Simulation summary

* alpha-quartz silicon(IV) oxide, F-Mg pair (F_O–Mg_Si), charge 0, spin 1/2, about C1 symmetry, nucleus: O with 1 Si at 1.67 Å and 1 Mg at 1.99 Å, with the most spin: hybrid DFT (HSE06) (remark: HSE06, which gave the structure, may spread the hole too far) p-projected spin magnetization within the atom's PAW sphere 0.672 electrons
* monoclinic hafnium dioxide, Si-H pair (Si_Hf–H_i), charge 0, spin 1/2, about C1 symmetry, nucleus: O with 1 Si at 1.67 Å and 2 Hf at 2.13 to 2.18 Å, 1.67 Å from the atom with the most spin: hybrid DFT (HSE06) (remark: this charge is never the stable one) p-projected spin magnetization within the atom's PAW sphere 0.060 electrons